Simulation summary

compound & symmetry & method & directionally averaged hole effective mass (harmonic mean) [mₑ] \\
\hline
Zn$_{3}$LiSbO$_{6}$ & R$\bar{3}$c & PBE & 1.967 \\